First-principles data

When an O atom (neighbours Ga at 1.89 Å (which has 4 O), Ga at 1.92 Å (5 O), In at 2.29 Å (5 O), In at 2.30 Å (6 O)) in amorphous phase of In-Ga-Zn-O with 4:2:3 cation stoichiometry (defect-free, quenched sample 1, 1 eV broadening, energy scale calibrated to ZnO's measured peak) is calculated with r²SCAN with half a core hole (remark: such values missed their lab check; a learned potential made the glass), the O K-edge XANES onset energy at σ = 0.25 Mb is 532.41 eV, the O K-edge XAS centroid (528–548 eV) is 538.69 eV, the energy position of peak 1 of 3 in the O K-edge X-ray absorption near-edge structure is 534.8 eV, the hν at the 2nd of 3 O K-edge absorption maxima is 537.3 eV and the oxygen K-edge NEXAFS peak position (3rd peak out of 3) is 540.3 eV.
When an O atom (neighbours Zn at 1.98 Å (which has 4 O), Zn at 1.99 Å (5 O), In at 2.04 Å (4 O), Zn at 2.18 Å (4 O); 3.21 Å from the defect) at an O vacancy (charge +2; the missing O was bonded to 2 In and 1 Ga; nearest metals Ga at 1.9 Å, In at 2.4 Å, In at 2.6 Å, Ga at 3.5 Å and Ga at 3.5 Å) in melt-quenched amorphous InGaZnO4 (quench rate 270 K/ps) (1 eV broadening, energy scale calibrated to ZnO's measured peak) is calculated with r²SCAN with half a core hole (remark: such values missed their lab check; a learned potential made the glass), the O K-edge XANES onset energy at σ = 0.25 Mb is 530.44 eV, the O K-edge XAS centroid (528–548 eV) is 538.66 eV, the energy position of peak 1 of 4 in the O K-edge X-ray absorption near-edge structure is 534.9 eV, the hν at the 2nd of 4 O K-edge absorption maxima is 537.8 eV, the oxygen K-edge NEXAFS peak position (3rd peak out of 4) is 540.8 eV and the O K-edge XANES peak energy (peak 4 of 4) is 544.1 eV.
We ran LAK with a full core hole on r²SCAN geometries on an O atom (neighbours Ga at 1.85 Å (which has 4 O), Ga at 1.86 Å (4 O), Ga at 1.88 Å (4 O)) in Ga2O3 (amorphous) (defect-free, quenched sample 2, 1 eV broadening, energy scale calibrated to ZnO's measured peak) (remark: such values missed their lab check; a learned potential made the glass) and found that its O K-edge XANES onset energy at σ = 0.25 Mb is 533.16 eV, its O K-edge XAS centroid (528–548 eV) is 539.11 eV, its energy position of peak 1 of 3 in the O K-edge X-ray absorption near-edge structure is 534.5 eV, its hν at the 2nd of 3 O K-edge absorption maxima is 537.3 eV and its oxygen K-edge NEXAFS peak position (3rd peak out of 3) is 539.9 eV.
We ran LAK with a full core hole on r²SCAN geometries on an O atom (neighbours Ga at 1.86 Å (which has 5 O), Ga at 1.86 Å (4 O), In at 2.26 Å (6 O), In at 2.53 Å (7 O)) in amorphous In-Ga-O with In:Ga = 1:1 (defect-free, quenched sample 4, 1 eV broadening, energy scale calibrated to ZnO's measured peak) (remark: such values missed their lab check; a learned potential made the glass) and found that its O K-edge XANES onset energy at σ = 0.25 Mb is 532.50 eV, its O K-edge XAS centroid (528–548 eV) is 538.75 eV, its energy position of peak 1 of 3 in the O K-edge X-ray absorption near-edge structure is 534.5 eV, its hν at the 2nd of 3 O K-edge absorption maxima is 535.9 eV and its oxygen K-edge NEXAFS peak position (3rd peak out of 3) is 541.6 eV.
We ran LAK with a full core hole on r²SCAN geometries on an O atom (neighbours Ga at 1.82 Å (which has 4 O), In at 2.08 Å (5 O), In at 2.13 Å (5 O); 2.39 Å from the defect) at an O vacancy (charge +2; the missing O was bonded to 4 In; nearest metals In at 2.4 Å, In at 2.5 Å, In at 2.6 Å, In at 3.1 Å and In at 3.2 Å) in amorphous In-Ga-O with In:Ga = 3:1 (1 eV broadening, energy scale calibrated to ZnO's measured peak) (remark: such values missed their lab check; a learned potential made the glass; includes a lasting rearrangement of the glass) and found that its O K-edge XANES onset energy at σ = 0.25 Mb is 531.85 eV, its O K-edge XAS centroid (528–548 eV) is 538.48 eV, its energy position of peak 1 of 3 in the O K-edge X-ray absorption near-edge structure is 534.4 eV, its hν at the 2nd of 3 O K-edge absorption maxima is 539.2 eV and its oxygen K-edge NEXAFS peak position (3rd peak out of 3) is 543.4 eV.
We ran r²SCAN with a full core hole on an O atom (neighbours Zn at 1.91 Å (which has 4 O), Zn at 2.06 Å (5 O), Zn at 2.08 Å (4 O), In at 2.15 Å (5 O)) in amorphous In-Zn-O with In:Zn = 1:3 (defect-free, quenched sample 1, 1 eV broadening, energy scale calibrated to ZnO's measured peak) (remark: such values missed their lab check; a learned potential made the glass) and found that its O K-edge XANES onset energy at σ = 0.25 Mb is 531.46 eV, its O K-edge XAS centroid (528–548 eV) is 538.54 eV, its energy position of peak 1 of 3 in the O K-edge X-ray absorption near-edge structure is 533.9 eV, its hν at the 2nd of 3 O K-edge absorption maxima is 538.1 eV and its oxygen K-edge NEXAFS peak position (3rd peak out of 3) is 541.1 eV.
We ran r²SCAN with half a core hole on an O atom (of a hydroxyl; neighbours In at 2.22 Å (which has 6 O), In at 2.28 Å (5 O), In at 2.30 Å (5 O); H at 1.007 Å; 1.01 Å from the defect) at interstitial H (charge +1; as a hydroxyl; nearest metals In at 2.7 Å, Ga at 2.7 Å, In at 2.7 Å, In at 2.8 Å and In at 2.9 Å) in amorphous In-Ga-Zn oxide (In:Ga:Zn = 4:1:1) (1 eV broadening, energy scale calibrated to ZnO's measured peak) (remark: such values missed their lab check; a learned potential made the glass) and found that its O K-edge XANES onset energy at σ = 0.25 Mb is 533.06 eV, its O K-edge XAS centroid (528–548 eV) is 539.93 eV, its energy position of peak 1 of 2 in the O K-edge X-ray absorption near-edge structure is 534.5 eV and its hν at the 2nd of 2 O K-edge absorption maxima is 541.2 eV.
When an O atom (neighbours In at 2.04 Å (which has 5 O), In at 2.07 Å (6 O), In at 2.14 Å (6 O), In at 2.45 Å (7 O)) in amorphous In-Ga-Zn oxide (In:Ga:Zn = 10:1:1) (defect-free, quenched sample 4, rearranged to a lower form, 1 eV broadening, energy scale calibrated to ZnO's measured peak) is calculated with r²SCAN with half a core hole (remark: such values missed their lab check; a learned potential made the glass), the O K-edge XANES onset energy at σ = 0.25 Mb is 531.58 eV, the O K-edge XAS centroid (528–548 eV) is 538.81 eV, the energy position of peak 1 of 3 in the O K-edge X-ray absorption near-edge structure is 533.6 eV, the hν at the 2nd of 3 O K-edge absorption maxima is 538.4 eV and the oxygen K-edge NEXAFS peak position (3rd peak out of 3) is 546.1 eV.